Calculated properties

crystal; system; method; remark; result
a-SiBCN (8 at.% H, Si₂₈B₂₄N₅₄C₈H₁₀ supercell); reaction B-N + HF → B-F + H-N of one molecule with one B-N bond, lowest of all such bonds tested; rev-vdW-DF2 on r2SCAN+rVV10 geometries; "barely checked against measurements; the glass is a bond-switching model; this glass's gap and easiest reactions may be those of defects; probably about 0.2 eV too low, to judge by coupled cluster on molecules; the molecule may have easier ways to react; the attacked bond doesn't fully break"; relative TS energy ΔETS (w.r.t. the gas-phase reactant and guest-free glass) -0.49 eV
the gas-phase reaction SnF4(PMe3) → SnF4 + PMe3; -; ωB97M(2)//PBE0-D3(BJ); not checked against measurements; DH_298 (bond dissociation enthalpy) 129.2 kJ mol⁻¹